With AM05+U, we obtain for CuZnHgBSe4 (space group I-4) a computed minimum direct energy gap of 0.625 eV. With DFT (LDA), we obtain for AlGaMg$_{3}$Se$_{6}$ (space group R3m, No. 160) ([1-100] axis strained uniaxially by +1.5%) (remark: doubtful: the gap is so narrow that the bands may be crossed or inverted) a computed minimum direct energy gap of 0.033 eV. Calculations on BaHf$_{3}$Se$_{8}$Sr (space group Cm, No. 8) with DFT-PBEsol yield a mean atomic volume of 28.9 A^3/atom. Calculations on MgTiAu2Si2 (space group P-6m2) (on the lattice of MgScAu2Si2) with DFT-PBEsol yield a total magnetic moment per atom of 0.04 Bohr magnetons per atom. With DFT (r2SCAN), we obtain for CoO$_{2}$Se$_{2}$Sr$_{2}$Zn (space group P3m1, No. 156) ([11-20] axis strained uniaxially by -0.5%) (remark: not the ground state; without LO-TO splitting) a highest optical phonon frequency at Γ of 630 1/cm. Calculations on Pb4SSe2Te (space group P2/m) (-0.8% biaxial strain in the (001) plane) with optB88-vdW yield a mean atomic volume of 30.9 A^3/atom. Calculations on In$_{2}$Ni$_{9}$Sb (space group P-3m1, No. 164) with HSEsol yield a total magnetic moment per atom of 0.42 Bohr magnetons per atom. With PET-OMAD-S (machine-learned potential), we obtain for AlAs$_{3}$Ga$_{3}$Sb (space group Pmm2, No. 25) an E$_{form}$ of -0.26 eV per atom. With PBEsol+SOC, we obtain for CoSn2I6 (space group C2/m) a highest spin magnetic moment among all atomic sites of 2.245 Bohr magnetons and a maximum absolute m$_{orb}$ over all atomic sites of 0.306 Bohr magnetons. Calculations on TaV5N3 (space group Cm) with DFT-PBEsol yield a bulk modulus K of 288 GPa. With hybrid DFT (HSE06), we obtain for Co$_{3}$NPt (space group Pm-3m, No. 221) (remark: without LO-TO splitting) a highest optical phonon frequency at Γ of 618 1/cm. With SOGGA11, we obtain for AlGaNP (space group P3m1, No. 156) ([11-20] axis strained uniaxially by -2.25%) a lowest Γ-point phonon frequency excluding acoustic modes (imaginary reported as negative) of 67.01 1/cm.